Simulation summary

SrB<sub>4</sub>S<sub>7</sub> [Pmn2<sub>1</sub>, no. 31] | HSE06@PBE | calculated widest gap near the Fermi level 3.780 eV | calculated gap between filled and empty levels 3.780 eV
Hf2TaNbB8 [Pmmm] | GGA-PBEsol | density of states within about 0.4 eV of the Fermi level 0.230 states/eV per atom